m-ZrO2 (001) slab in vacuum (P21/c, 6 cation layers), 2×1 cell, bare, doped with 2 Lu for Zr and 1 O vacancy per 54 Å² cell, dopants in the middle layers by r2SCAN+rVV10 (remark: not checked against measurements; the doped film is only metastable) => E_sol, Lu from bixbyite Lu2O3, monoclinic ZrO2 given off 0.521 eV per Lu, unsigned change in vacuum-level step relative to the undoped film 0.09 eV
m-Hf0.5Zr0.5O2 (001) slab in vacuum (P21/c, 6 cation layers), Hf and Zr in alternate planes, 2×1 cell, bare, doped with 2 Lu for Hf and 1 O vacancy per 53 Å² cell, dopants in the middle layers by r2SCAN+rVV10 (remark: not checked against measurements) => E_sol, Lu from bixbyite Lu2O3, monoclinic HfO2 given off 0.542 eV per Lu